{"compound": "bare tungsten(110)", "system": "tetrakis(dimethylamido)hafnium adsorbed on a full inhibitor layer of HCOOH (bound by HCOOH → CHO2* + ½ H2; 7.4 per nm²), 1.48 nm² supercell", "method": "r2SCAN+rVV10", "shortest distance from the molecule's Hf to an inhibitor's O [Å]": 2.29, "height of the precursor's Hf above the undisturbed layer's top heavy atom [Å]": 2.1, "net Bader charge of the adsorbed molecule [e]": 0.03}